[r2SCAN] Sr2MgAl3Ge4 (space group P-4m2): absorption of a small sphere in water (400 to 700 nm) = 11 μm²/μm³, absorption of a small sphere in water (700 to 1350 nm) = 6.6 μm²/μm³